DFT results

compound	symmetry	system	theory	remark	ionization energy [eV]
rhombohedral PbBi2Se4	R-3m	sheet, 2 layers	r2SCAN+rVV10	-	5.8
(010) monoclinic Al4P2AsSb surface	Cm	6.1 Å film	HSE06	doubtful: the step to a band edge, which was taken from another method's bands, may not hold here	5.7
InGaS2	Pmn21	(100) surface, 3.8 Å film	HSE06@PBE	-	6.1
(10-10) hexagonal MgZnSe2 surface	P6_3mc	7.2 Å film	PBE	-	5.9